When Rb3I2Cl (Cmcm, #63) is calculated with PET-OMAD-S (machine-learned potential), the formation enthalpy is -1.69 eV per atom.

When ZrSiC2 (Pmn2_1, #31) is calculated with PBEsol, the density of states N(E) averaged over approximately E_F ± 0.2 eV is 0.199 states/eV per atom, the G_VRH is 136.6 GPa, the E_Hill is 336.5 GPa, the ν_VRH is 0.232, the longitudinal wave speed c_L in a polycrystal is 8.694 km/s and the isotropic aggregate V_S is 5.137 km/s.

We ran r2SCAN on CaCdCu4O6 (Pmm2) (+3% biaxial strain in the (100) plane) (remark: without LO-TO splitting) and found that its top zone-centre optical mode is 590 cm⁻¹.

When ordered Si0.5Ge0.125Sn0.375 (Cmm2, #35) (biaxially strained by +4.5% in the (001) plane, cell otherwise fixed) is calculated with HSE06, the strain energy is 46.14 meV/atom and the mean in-plane stress (negative in compression) is 5.842 GPa.

When zinc-blende AlP (F-43m) (+1.5% biaxial strain in the (111) plane) is calculated with r2SCAN, the static dielectric constant is 9.6. Measurements on unstrained AlP (zincblende, F-43m) find a static permittivity of 9.8 (298 K).

When Au2Si (Fm-3m, #225) is calculated with PET-MAD-S 1.6 (machine-learned potential), the cell volume per atom is 18.1 A^3/atom.

We ran r2SCAN+D3(BJ) on ZrSnSSe3 (P3m1) (at 0.5 GPa) (remark: without LO-TO splitting) and found that its top zone-centre optical mode is 312 cm⁻¹.

When Ti2NbAlC2 (P6_3mc, #186) is calculated with r2SCAN, the cell volume per atom is 12.9 A^3/atom.

We ran PBEsol on ordered In0.8Al0.2N (I-4m2, #119) and found that its lowest ω_opt(Γ) (< 0 if imaginary) is 81.89 cm⁻¹, its κ_l,avg (300 K) is 59.83 W/(m·K), its lattice thermal conductivity perpendicular to the c axis at 300 K is 69.84 W/(m·K) and its direction-averaged lattice contribution to the thermal conductivity at 300 K with every element isotopically pure is 60.27 W/(m·K).

We ran r2SCAN on LiF (Fm-3m) (-0.8% biaxial strain in the (110) plane) and found that its κ_l,avg (300 K) is 20.00 W/(m·K) and its direction-averaged lattice contribution to the thermal conductivity at 300 K with every element isotopically pure is 20.23 W/(m·K). In the lab, unstrained LiF (Fm-3m) shows a thermal conductivity of 0.113 W/(cm K) (single crystal, at 273 or 293 K).

We ran r2SCAN on ordered Sn0.25Si0.25Ge0.5 (R3m, #160) (biaxially strained by -1.5% in the (0001) plane) and found that its strain energy is 5.762 meV/atom and its mean in-plane stress (negative in compression) is -2.426 GPa.

We ran LDA on ZrTi2S5Se (P3m1) and found that its calculated energy band gap is 0.00 eV.

When Tl2SBr3Cl3 (Fmm2) is calculated with LDA, the cell volume per atom is 24.9 A^3/atom.

We ran LDA on LiZrPtTl (F-43m, #216) and found that its calculated minimum direct band gap is 1.576 eV.

We ran MS2 on ZrTi2S2Se4 (P3m1, #156) (remark: doubtful: it includes the strain energy of another functional's geometry) and found that its formation enthalpy is -1.34 eV per atom.

We ran r2SCAN on CdGa2O4 (P-42m) and found that its a is 4.336 Å, its c lattice constant is 5.230 Å, its crystallographic density D_x is 5.333 g/cm^3 and its mean NN distance is 1.902 Å. Measurements on CdGa2O4 (spinel, Fd-3m) find a density of 6.62 g/cm³ (X-ray density).